The reaction O-H* + MoO2Cl2 → O-MoO2Cl* + HCl at a full inhibitor layer of ethanol (bound by EtOH + OH* → C2H5O* + H2O; 4.5 per nm²), less one molecule per cell, on hydroxylated m-ZrO2(-111) with 4.5 × 10¹⁴ bridging OH/cm² (lateral cell area: 1.33 nm²) was studied in HSE06-D3(BJ)//r2SCAN+rVV10 (remark: not checked against measurements; the separated products may be too high), where its reaction energy including product desorption, relative to the separated reactants equals -1.39 eV.
Within RPBE//rev-vdW-DF2, the loss of SiH2 from adsorbed cyclo[CH(SiH2)CHCHCHCH] to give Cp(ads) and SiH2(ads) on hexagonal MoSi2(10-11) terminated by silicon (remark: not checked against measurements) is found to have a reaction energy with each species adsorbed separately of 0.10 eV.
Within rev-vdW-DF2, the reaction Mo((CH3)3CN)2(N(CH3)2)2* → Mo((CH3)3CN)(N(CH3)2)2* + (CH3)3CN* on Mo(110) precovered with 9.1 O per nm² (simulation cell of 1.75 nm² in the surface plane) (remark: this method puts whole depositions too far uphill; the layer rearranges into a higher form than its reference, and a lower one may exist) is found to have a reaction energy with each species adsorbed separately of -2.30 eV.
decomposition of adsorbed Al(CH3)Cl to adsorbed AlCl and adsorbed CH3 on Al/Rh-terminated RhAl(110) was studied in rev-vdW-DF2 (remark: this method puts whole depositions too far uphill), where its reaction energy with each species adsorbed separately equals 0.04 eV.
Within RPBE//r2SCAN+rVV10, the reaction O-H* + (O)2TaCl3* → (O)3TaCl2* + HCl (later ligand exchange; following O-H* + TaCl5 → O-TaCl4* + HCl and then O-H* + O-TaCl4* → (O)2TaCl3* + HCl; the grafted Ta is bonded to two O of the surface) on amorphous SiO2 with 4.1 OH groups per square nanometer (1.45 nm² slab cell) (remark: not checked against measurements; may be largely strain; one patch of a glass that a learned potential made) is found to have a reaction energy ΔE_r to the isolated products of 0.66 eV, an energy of reaction to the adsorbed products (desorption not included) of 0.76 eV and a desorption energy E_des (gaseous product) of -0.10 eV.
Within optB88-vdW//rev-vdW-DF2, the surface dissociation step CHNH2* + * → CHNH* + H* on Co/Si-terminated CoSi(100) (remark: not checked against measurements) is found to have a reaction energy with each species adsorbed separately of 0.19 eV.
Within RPBE//rev-vdW-DF2, the reaction Ni(tmeda)Cl2* + SiCl3* → Ni(tmeda)Cl* + SiCl4* on Si-terminated NiSi2(111) (tmeda: tetramethylethylenediamine) (remark: this method puts whole depositions too far uphill) is found to have a reaction energy with each species adsorbed separately of -0.61 eV.
Within r2SCAN+rVV10//rev-vdW-DF2, the reaction AlH3* + CuCl* → AlH3Cl* + Cu* on Cu(111) (remark: this method puts whole depositions too far uphill) is found to have a reaction energy with each species adsorbed separately of -0.31 eV.
Within optB88-vdW//rev-vdW-DF2, Cl loss from SiClOCH(CH2N(CH3)2)(CH3)* to give SiOCH(CH2N(CH3)2)(CH3)* + Cl* on the Ni/Si-terminated (111) facet of NiSi (remark: not checked against measurements) is found to have a reaction energy with each species adsorbed separately of -0.60 eV.
the reaction Ti(N(CH3)2)3(Cp)* → Ti(cyclo[CCHCHCHCH])(N(CH3)2)3* + H* on Si-terminated TiSi(210) (axes b < c < a) was studied in r2SCAN+rVV10//rev-vdW-DF2 (remark: this method puts whole depositions too far uphill), where its reaction energy with each species adsorbed separately equals -1.10 eV.
The reaction CoCp(CO)2 → Co(C5H5)(CO)* + CO* (CoCp(CO)2 = dicarbonyl(cyclopentadienyl)cobalt) at a full inhibitor layer of bis(dimethylamino)dimethylsilane (bound by SiMe2(NMe2)2 → SiC6H17N2* + ½ H2; 1.9 per nm²) on bare Ru(0001) slab (lateral cell area: 1.57 nm²) was studied in r2SCAN+rVV10 (remark: not checked against measurements; the inhibitors move aside, over an unknown barrier), where its reaction energy from the separated reactants to the adsorbed products equals -2.76 eV.
Within RPBE//rev-vdW-DF2, the TaN(10-11) surface reaction CHC* → C2* + H* (ε phase, N-terminated slab) (remark: not checked against measurements) is found to have a reaction energy with each species adsorbed separately of -0.35 eV.
Within RPBE//r2SCAN+rVV10, the etch step *WCl + *Cl → WCl2(g) (the W is an adatom, and takes Cl from the terrace) on W(110) at a terrace loading of 3.5 Cl/nm² (lateral cell area of 1.13 nm²) (remark: not checked against measurements; the open-shell product is less sure) is found to have an overall reaction energy to the desorbed products of 5.53 eV and a desorption energy of the product molecule of 5.48 eV.
The reaction FC6H4NH2 → C6H5FN* + H* (by N-H scission, opening one of the surface's Si-N bonds) on a-Si3N4 surface bearing 4.3 NH2 groups and 4.3 NH groups per nm² (lateral cell area: 1.16 nm²) was studied in rev-vdW-DF2//r2SCAN+rVV10 (remark: not checked against measurements; its edge-sharing tetrahedra may be unusually reactive; one patch of a glass that a learned potential made; the slab has a lower form), where its reaction energy from the separated reactants to the adsorbed products equals -0.64 eV.
Within rev-vdW-DF2, the reaction CH3CHC* → CH3CC* + H* on Al/Co-terminated CoAl(110) (remark: not checked against measurements) is found to have a reaction energy with each species adsorbed separately of -0.17 eV.
the reaction BC* → B* + C* on Si-terminated CoSi2(111) was studied in r2SCAN+rVV10//rev-vdW-DF2 (remark: not checked against measurements; the surface itself rearranges), where its reaction energy with each species adsorbed separately equals 1.35 eV.
the conversion of adsorbed Ti(NH2)Cl4 to adsorbed Ti(HCl)(NH)Cl3 on the N/Ti-terminated TiN(100) surface was studied in optB88-vdW//rev-vdW-DF2 (remark: this method puts whole depositions too far uphill), where its reaction energy with each species adsorbed separately equals 1.29 eV.
Within rev-vdW-DF2, the reaction CH3C(CH2)CH2* → tmm* + H* on Al-terminated θ-CuAl2(001) (tmm: trimethylenemethane) (remark: not checked against measurements) is found to have a reaction energy with each species adsorbed separately of -0.20 eV.
the reaction IrO(cod)* → IrO* + cod* on Ir(211) (cod: 1,5-cyclooctadiene) was studied in optB88-vdW//rev-vdW-DF2 (remark: this method puts whole depositions too far uphill), where its reaction energy with each species adsorbed separately equals -0.68 eV.
Within r2SCAN+rVV10//rev-vdW-DF2, the surface dissociation step Sc(C2H5)Cl2* + * → Sc(C2H4)Cl2* + H* on Al/Sc-terminated Al3Sc(111) (remark: this method puts whole depositions too far uphill) is found to have a reaction energy with each species adsorbed separately of 0.17 eV.
The reaction Si-N + H2 → Si-H + H-N of one molecule with one Si-N bond in Si-rich a-SiN:H with 13 at.% H (Si52N56H16 model) (representative scissile bond of 1.71 Å, attacked Si center 4-fold coordinated by N, departing N 3-fold by Si, angled 105° and 117° from that bond) was studied in r2SCAN on r2SCAN+rVV10 geometries (remark: the same calculation in r2SCAN+rVV10 missed its lab check on reaction energies; the glass is a bond-switching model; the attacked bond doesn't fully break), where its energy change on reaction, starting from the free gas and the gas-free glass (negative when favoured) equals 1.23 eV.
Within ωB97M-V//r2SCAN+rVV10 with a CCSD(T) cluster correction, the reaction SnH3* → SnH* + H2(g) (elimination from an adsorbed fragment; the group's H leaves with one of its own H atoms) at two bonded surface atoms (Ge-SnH3 and Ge-H) on hydrogen-passivated germanium (110) surface outside the reaction site (1.36 nm² slab cell) (remark: not checked against measurements; the surface rearranged as it relaxed) is found to have a reaction energy ΔE_r to the isolated products of 0.58 eV, an energy of reaction to the adsorbed products (desorption not included) of 0.48 eV and a desorption energy E_des (gaseous product) of 0.10 eV.
BBB_ad → B2_ad + B_ad on IrSi (011) (Si-terminated, axes b < a < c) was studied in RPBE//rev-vdW-DF2 (remark: not checked against measurements), where its reaction energy with each species adsorbed separately equals 0.21 eV.
SiCl3_ads → SiCl2_ads + Cl_ads on silicon-terminated tetragonal WSi2(112) was studied in RPBE//rev-vdW-DF2 (remark: not checked against measurements), where its reaction energy with each species adsorbed separately equals -0.19 eV.